r2SCAN with semicore states gives an In atom (bonded to 6 O at 2.11 to 2.44 Å) in amorphous In-Zn oxide (In:Zn = 1:5) (defect-free, quenched sample 6) (remark: such values missed their lab check, which had only other elements; a learned potential made the glass) a ¹¹⁵In nuclear quadrupole coupling constant (C_Q) of 356 MHz.